## zinc-blende CdTe [F-43m], F on Te's site next to a vacancy of Cd, charge +1, Cs symmetry, atom: the defect's F, with 2 Cd as neighbours
r2SCAN meta-GGA results
remark: the structure may be metastable in r2SCAN
Cd–F–Cd bond angle: 140 deg